DFT results

crystal, symmetry, system, method, formation energy (EF = Eg/2) [eV]
C9H5N3, P21/c, "P on N's site, site 4e at 0.38 0.04 0.66, in equilibrium with the phases into which the crystal would decompose", r2SCAN+rVV10 with HSE06 band edges, 2.04